Simulation summary

Q: What does PBEsol give for tetragonal P42/nmc HfO₂ containing 12.5 Al atoms per 100 cation sites and 3.12 compensating vacancies per 100 O sites (dopants successively filling adjacent cation sheets normal to the polar phase's [010] direction) (variable-cell relaxation to zero stress, Hf₂₈Al₄O₆₂ supercell) (remark: not checked against measurements; the tetragonal cell is distorted, and is tetragonal only on average)?
A: The ε∞ (mean) is 4.94.

Task: estimate the scalar-relativistic r2SCAN result for a free pair of neutral neon and gold atoms (lowest-energy state found, μ > 0 for Au(δ+) polarity).
Answer: electric dipole moment at an internuclear distance of 0.6 Å -0.66 D, electric dipole moment at an internuclear distance of 0.7 Å -1.81 D, electric dipole moment at an internuclear distance of 0.8 Å -2.68 D, electric dipole moment at an internuclear distance of 0.9 Å -2.37 D, electric dipole moment at an internuclear distance of 1 Å -1.81 D and electric dipole moment at an internuclear distance of 1.1 Å -1.50 D